Computed values

Within HSE06, a neutral W vacancy in Ti4WAl2C3 (R3m) (40-atom cell) is found to have a density of states within about 0.4 eV of the Fermi level of 0.256 states/eV per atom. Te substituting for Se (site 2 of 5) in Nb2Mo2S3Se5 (P3m1) (1 in 15) was studied in GFN1-xTB (tight binding), where its density of states within about 0.4 eV of the Fermi level equals 0.551 states/eV per atom. Within HSE06, an I atom occupying a Se lattice site (I_{Se}) in Ti5Se4 (#87) (1 out of 12) is found to have a density of states within about 0.4 eV of the Fermi level of 0.517 states/eV per atom. Within HSE06, MoSi7C8 (#119) is found to have a density of states within about 0.4 eV of the Fermi level of 0.018 states/eV per atom and a largest spin moment on one atom of 1.156 μB. LaYNi2Ge4 (#5) was studied in PBEsol, where its density of states within about 0.4 eV of the Fermi level equals 0.419 states/eV per atom. Ru5Rh (#12) was studied in r2SCAN+rVV10, where its density of states within about 0.4 eV of the Fermi level equals 0.819 states/eV per atom. Ta4Co3IrGe4 (#6) was studied in r2SCAN, where its density of states within about 0.4 eV of the Fermi level equals 0.436 states/eV per atom and its energy of mixing from TaCoGe and TaIrGe in the Pnma structure equals 3.783 meV/atom. Within GAM, MgNiAu6 (#123) is found to have a density of states within about 0.4 eV of the Fermi level of 0.453 states/eV per atom. Within HSE06, Ag substituting for Rh in C15 LaRh2 (Fd-3m) (1 in 16) (remark: doubtful: the average over energy may be far from the value at the Fermi level itself, and can even change the other way) is found to have a density of states within about 0.4 eV of the Fermi level of 0.433 states/eV per atom. Sn3Ge3Si (#8) was studied in rev-vdW-DF2, where its density of states within about 0.4 eV of the Fermi level equals 0.081 states/eV per atom. Within mTASK, a neutral C-on-N antisite (site 2 of 4) in Zr3Nb5C4N4 (P1) (32-atom cell) is found to have a density of states within about 0.4 eV of the Fermi level of 0.292 states/eV per atom. Within optB88-vdW, an As atom occupying a Si lattice site (As_{Si}) (site 3 of 4) in Pt3Ni3Ge2Si4 (#25) (1 out of 16) is found to have a density of states within about 0.4 eV of the Fermi level of 0.312 states/eV per atom. V5W4 (#164) was studied in HSE06, where its density of states within about 0.4 eV of the Fermi level equals 0.779 states/eV per atom. PdAuBi4 (P21/c) was studied in OFR2, where its density of states within about 0.4 eV of the Fermi level equals 0.476 states/eV per atom. Within PBEsol, A15 Nb3Si (Pm-3n) is found to have a density of states within about 0.4 eV of the Fermi level of 1.075 states/eV per atom. Within HSE06, a neutral Pt vacancy (V_{Pt}) (next to 8 Al, 1 Ni, 4 Pt and 1 Ru) in RuPt2Ni2Al5 (#99) (40-atom simulation cell) is found to have a density of states within about 0.4 eV of the Fermi level of 0.294 states/eV per atom. A neutral Y antisite on the Pd site (Y_{Pd}) in YPd2Al (#194) (32-atom simulation cell) was studied in rMS-RPBEl, where its density of states within about 0.4 eV of the Fermi level equals 0.546 states/eV per atom. Within TM, an As atom occupying a Se lattice site (As_{Se}) (next to 3 Cr and 1 Mn) in AgCr4MnSe8 (#119) (1 out of 16) is found to have a density of states within about 0.4 eV of the Fermi level of 0.278 states/eV per atom, a spin polarisation near the Fermi level of 76.68 %, a net spin moment of the cell of 31 μB and a largest spin moment on one atom of 4.146 μB. CsCl-type RhIn was studied in LDA+SOC, where its density of states within about 0.4 eV of the Fermi level equals 0.508 states/eV per atom. La8SbP3Te4 (#166) was studied in MS-PBEl, where its density of states within about 0.4 eV of the Fermi level equals 0.413 states/eV per atom. LaAuGa2Al4 (#123) was studied in r2SCAN, where its density of states within about 0.4 eV of the Fermi level equals 0.226 states/eV per atom. Within LDA (VWN), Ta3RhPt2 (#123) is found to have a density of states within about 0.4 eV of the Fermi level of 0.659 states/eV per atom. Within r2SCAN+rVV10, Ni substituting for Pt in PtAg3 (Pm-3m) (1 in 8) is found to have a density of states within about 0.4 eV of the Fermi level of 0.403 states/eV per atom. Hf5TiSi6 (#5) was studied in LAK, where its density of states within about 0.4 eV of the Fermi level equals 0.312 states/eV per atom. Within optB88-vdW, a Fe atom occupying a Pt lattice site (Fe_{Pt}) in PtNiAl3 (#156) (1 out of 6) is found to have a density of states within about 0.4 eV of the Fermi level of 0.311 states/eV per atom. BaCuAs (P63/mmc) was studied in r2SCAN, where its density of states within about 0.4 eV of the Fermi level equals 0.120 states/eV per atom. A neutral W vacancy (Vac_{W}) in V2W (#227) (24-atom simulation cell) was studied in PBEsol, where its density of states within about 0.4 eV of the Fermi level equals 0.929 states/eV per atom. Ti4CuTe8 (#216) was studied in AM05, where its density of states within about 0.4 eV of the Fermi level equals 0.732 states/eV per atom. A neutral Cs vacancy (V_{Cs}) in Cs2KCdF6 (#12) (30-atom simulation cell) was studied in HSE06 (remark: doubtful: a missing or small moment may come from starting with too little spin, or none), where its density of states within about 0.4 eV of the Fermi level equals 0.556 states/eV per atom. Within GFN1-xTB (tight binding), a P atom occupying a Se lattice site (P_{Se}) (site 1 of 3) in TaW3S2Se6 (#187) (1 out of 18) is found to have a density of states within about 0.4 eV of the Fermi level of 0.267 states/eV per atom. ScTe (#63) was studied in OFR2, where its density of states within about 0.4 eV of the Fermi level equals 0.690 states/eV per atom. Within optPBE-vdW, a C atom occupying a N lattice site (C_{N}) (site 1 of 2) in Y5ZrN6 (#12) (1 out of 18) is found to have a density of states within about 0.4 eV of the Fermi level of 0.110 states/eV per atom.